First-principles data

BEEF-vdW gives C in an interstitial position (C(i)) in Pd6LaCa in P4/mmm (remark: in a cell of 32 atoms) a binding energy (BE) of one additional C atom of 0.03 eV and a relaxation volume of one C interstitial of 2.2 Å³. r²SCAN gives C in an interstitial position (C(i)) in Pd16Ta5Ti7 in P4mm a binding energy (BE) of one additional C atom of 0.76 eV, a relaxation volume of one C interstitial of 7.1 Å³ and a net cell magnetic moment change ΔM for one added C atom of 0.86 Bohr magnetons. r²SCAN predicts that C in an interstitial position (C(i)) in Ni12W3Ge in P4/mmm has a binding energy (BE) of one additional C atom of -1.13 eV, a relaxation volume of one C interstitial of 9.1 Å³ and a net cell magnetic moment change ΔM for one added C atom of 0.00 Bohr magnetons. r²SCAN predicts that C in an interstitial position (C(i)) in Fe3TiSi2 in P-3m1 has a binding energy (BE) of one additional C atom of -3.54 eV, a relaxation volume of one C interstitial of 11.6 Å³ and a net cell magnetic moment change ΔM for one added C atom of 2 Bohr magnetons.